| Compound | Symmetry | System | Functional | Remark | Result |
|---|---|---|---|---|---|
| AlAs | - | Te-vacancy pair (TeAs–VAs), charge 0, atom: As with 4 Al at 2.44 to 2.46 Å, 4.1 Å from the defect | HSE06 ΔSCF on r²SCAN geometries | such values missed their lab check; one k-point can split like atoms by about 0.3 eV | core-level As 3d binding-energy shift (relative to the perfect crystal) -0.20 eV |
| zinc-blende GaAs | F-43m | As on Ga's site next to Be on Ga's site, charge -1, atom: As with 4 As at 2.57 to 2.64 Å, part of the defect | HSE06 ΔSCF on r²SCAN geometries | such values missed their lab check; one k-point can split like atoms by about 0.3 eV | core-level As 3d binding-energy shift (relative to the perfect crystal) 0.56 eV |
| Al2O3 on As-terminated In0.5Ga0.5As(001) | - | As atom (bonded to 1 As at 2.49 Å, 1 Ga at 2.53 Å and 2 In at 2.67 Å; 2.4 Å from the defect's centre; 6.9 Å into the In0.5Ga0.5As from the interface) at a Ga vacancy (charge +1; 8.4 Å into the In0.5Ga0.5As from the interface) in a stack | r²SCAN ΔSCF on HSE06 geometries | atoms' shifts narrowly missed their lab check; one small model of the interface; the alloy is an ordered stand-in; atoms move off their sites | core-level As 3d binding-energy shift (relative to the mean line inside the In0.5Ga0.5As without the defect) 0.55 eV |